At the ωB97M-V//ωB97X-D3(BJ) level, the process AlOF(g) + e⁻ → AlF(g) + O⁺(g) + 2e⁻ (remark: not checked against measurements) shows a minimum energy thermochemically required for the reaction at 0 K of 17.76 eV.
At the ωB97M-V//ωB97X-D3(BJ) level, the reaction TiF4(PH3)(g) + e⁻ → TiF3(PH3)(g) + F⁻(g) (remark: not checked against measurements) shows a minimum energy thermochemically required for the reaction at 0 K of 1.99 eV.